Computed values

HfO2 on Si(001), Hf atom (bonded to 5 O at 1.99 to 2.08 Å and 1 Cl at 2.73 Å; bonded to the added Cl; 2.5 Å into the amorphous HfO2 from the interface) at a Si dangling bond (backed by three Si) with added Cl (charge 0; at the interface) in a stack by HSE06 ΔSCF (remark: atoms' shifts narrowly missed their lab check; one small model of the interface; the frozen core made Hf's shifts 21% too large in test molecules) → core-level Hf 4f binding-energy shift (relative to the same atom without the defect) -0.24 eV
m-HfO2(001)/a-SiO2 heterostructure, Hf atom (bonded to 6 O at 2.04 to 2.37 Å; 2.1 Å from the defect's centre; 1.5 Å into the monoclinic HfO2 from the interface) at an O vacancy (charge -2; 3.4 Å into the monoclinic HfO2 from the interface) in a stack by PBEsol ΔSCF on HSE06 geometries (remark: atoms' shifts narrowly missed their lab check; one small model of the interface; the frozen core made Hf's shifts 21% too large in test molecules) → core-level Hf 4f binding-energy shift (relative to the mean line inside the monoclinic HfO2 without the defect) -1.77 eV, initial-state part of the Hf 4f shift (relative to the mean line inside the monoclinic HfO2 without the defect) -1.09 eV, final-state (screening) part of the Hf 4f shift (relative to the mean line inside the monoclinic HfO2 without the defect) -0.68 eV